First-principles data

Within r2SCAN+SOC, a Sc₅Bi₄Se(100) slab in #139 (8.3 Å thick film) (remark: doubtful: it includes the strain energy of another functional's geometry) is found to have a surface energy of 0.91 J/m².
Within v2-sregTM, In substituting for Sb (site 2 of 3) in La2MnPd3Sb4 in C222 (1 in 12) (remark: not the ground state) is found to have a density of states within about 0.4 eV of the Fermi level of 0.514 states/eV per atom, a spin polarisation near the Fermi level of -27.72 %, a net spin moment of the cell of 11.97 μB and a largest spin moment on one atom of 3.643 μB.
Within BLYP, neutral antisite Pd on the Bi sublattice in Pd₉AgBi₂ in #123 (24-site supercell) is found to have a density of states within about 0.4 eV of the Fermi level of 0.865 states/eV per atom.
Within mBEEF, substitutional Bi on the Sn site in MgAg₂SnSe₄ in #121 (1 of 4 replaced) is found to have a calculated widest gap near the Fermi level of 0.320 eV and a calculated gap between filled and empty levels of 0.000 eV.
Within DFT-LDA, ZrRhAs in #216 is found to have a hole mass (harmonic mean over directions) of 0.357 m_e.
Within MACE-MPA-0 (machine-learned potential), a neutral Li vacancy (site 4 of 6) in Li3TaO4 in P2/c (48-atom cell, from the pure elements) is found to have a defect formation energy of 3.01 eV.
Within HSE03, a Cs₂RhF₄Cl₂(100) slab in #139 (13.8 Å thick film) is found to have an electron affinity of 5.62 eV.
A 2D sheet of Na₂HfI₆ in #148 (number of layers: 3) was studied in HSE06+D3, where its cleavage energy equals 0.13 J/m².
Within r2SCAN+rVV10, substitutional Sr on the Sc site in ScAlO₃ perovskite in #62 (1 of 8 replaced) is found to have a substitution energy of 5.33 eV.
Within DFT (PBEsol), a film, in (100) orientation, of Rb₂CdF₂Cl₂ (roughly 9 angstroms thick, using the ordered phase's crystallographic axes) is found to have a calculated band gap of 3.73 eV.
Cs₃AgF₄ in #71 was studied in DFT (PBEsol), where its lowest optical phonon at the zone centre (negative if imaginary) equals 36.41 cm⁻¹.
The (010) surface of Sc3InGaN5 in Imm2 (6.8 Å film) was studied in r2SCAN meta-GGA, where its ionization potential equals 4.15 eV.